Ge(100)-(2×1), with one OH and one H on each dimer, and every OH on the same side of the row, recoil ejection of H from the surface, kick along the outward normal to the H atom, which has 1 H-O bond to the surface and is outermost, 1.28 nm² cell at 0 K; DFT-r2SCAN; hydrogen–oxygen bond length to the surface before the kick 0.97 angstrom; atoms-in-molecules (AIM) charge on the kicked H before the impulse 0.61 e; average Bader charge on the bonded O neighbours prior to recoil -1.19 e